Computed values

PBE+D3(BJ) gives ordered W<sub>0.75</sub>Mo<sub>0.25</sub>S<sub>2</sub> (Imm2, no. 44) (uniaxially strained by -3% along [100], zero transverse strain) a hole effective mass (harmonic mean over directions) of 0.710 m0, a strain energy of 13.46 meV per atom and a uniaxial stress (tension positive) of -8.414 GPa.

vdW-DF-cx predicts that Al2 In1 N5 Sc2 (R3m, no. 160) (R3m-type order, 12% pairs of dissimilar atoms) has a hole effective mass (harmonic mean over directions) of 0.751 m0.

DFT (PBEsol) predicts that Ga1 N5 Y4 (R3m, no. 160) (remark: doubtful) has a hole effective mass (harmonic mean over directions) of 5.585 m0.

DFT (LDA) predicts that a sheet of Ga1 Te1 has a hole effective mass (harmonic mean over directions) of 1.980 m0.

r2SCAN+D3(BJ) predicts that InAl3P2As2 (P3m1) (on the lattice of GaAl3P2As2) has a hole effective mass (harmonic mean over directions) of 0.315 m0.

DFT (PBEsol) gives InAl4Sb5 (R3m) (at 1 GPa) a hole effective mass (harmonic mean over directions) of 0.170 m0.

rVV10 gives ordered W<sub>0.75</sub>Mo<sub>0.25</sub>Se<sub>2</sub> (Imm2, no. 44) (+3% uniaxial deformation along [001]) a hole effective mass (harmonic mean over directions) of 0.864 m0, a strain energy of 9.038 meV per atom and a uniaxial stress (tension positive) of 4.428 GPa.

DFT (PBEsol) predicts that Lu2 O6 Sc1 Y1 (R3, no. 146) has a hole effective mass (harmonic mean over directions) of 1.210 m0.

SCAN gives Sb2O5 (P21/c) (+1.6% biaxial strain in the (100) plane) a hole effective mass (harmonic mean over directions) of 1.127 m0.

DFT (r2SCAN) predicts that F2 Fe1 O2 Sb1 (C2/c, no. 15) (under biaxial strain of -1% in the (100) plane) (remark: doubtful) has a hole effective mass (harmonic mean over directions) of 1.273 m0.

rSCAN gives Al2 O6 Sr1 Zr1 (I-42m, no. 121) a hole effective mass (harmonic mean over directions) of 1.018 m0.

DFT (r2SCAN) predicts that PbZnS2 (P3m1) has a hole effective mass (harmonic mean over directions) of 0.581 m0.